Ti<sub>2</sub>MoAlC<sub>2</sub> (#186), -3% biaxial strain in the (11-20) plane by r2SCAN -> perpendicular strain ε<sub>⊥</sub> along the (11-20) normal 1.770 %
HfZr<sub>3</sub>C<sub>3</sub>N (#160), +0.8% biaxial strain in the (11-20) plane by PBEsol -> perpendicular strain ε<sub>⊥</sub> along the (11-20) normal -0.401 %
Y<sub>2</sub>ScInN<sub>4</sub> (#160), +0.5% biaxial strain in the (11-20) plane by PBE -> perpendicular strain ε<sub>⊥</sub> along the (11-20) normal -0.281 %
Lu<sub>2</sub>ScIn<sub>9</sub> (#164), -1.6% biaxial strain in the (11-20) plane by PBE -> perpendicular strain ε<sub>⊥</sub> along the (11-20) normal 1.456 %
Al<sub>2</sub>PAs (#160), -2.4% biaxial strain in the (11-20) plane by PBEsol -> perpendicular strain ε<sub>⊥</sub> along the (11-20) normal 1.721 %
InGaO<sub>3</sub> (#155), -1% biaxial strain in the (11-20) plane by PBE -> perpendicular strain ε<sub>⊥</sub> along the (11-20) normal 0.871 %
AgYO<sub>2</sub> (#194), -1.5% biaxial strain in the (11-20) plane by PBEsol -> perpendicular strain ε<sub>⊥</sub> along the (11-20) normal 1.304 %
BaSr<sub>2</sub>Ti<sub>3</sub>O<sub>9</sub> (#164), +1% biaxial strain in the (11-20) plane by PBEsol -> perpendicular strain ε<sub>⊥</sub> along the (11-20) normal -0.608 %
hcp Cu, +1% biaxial strain in the (11-20) plane by PBEsol (remark: doubtful) -> perpendicular strain ε<sub>⊥</sub> along the (11-20) normal -0.812 %
Pd<sub>2</sub>SeTe (#187), +1% biaxial strain in the (11-20) plane by PBE -> perpendicular strain ε<sub>⊥</sub> along the (11-20) normal -1.506 %
Sn<sub>4</sub>C<sub>3</sub>Ge (#156), -0.75% biaxial strain in the (11-20) plane by PBEsol -> perpendicular strain ε<sub>⊥</sub> along the (11-20) normal 0.848 %
MgNi<sub>3</sub>O<sub>4</sub> (#166), -2.4% biaxial strain in the (11-20) plane by PBEsol -> perpendicular strain ε<sub>⊥</sub> along the (11-20) normal 2.282 %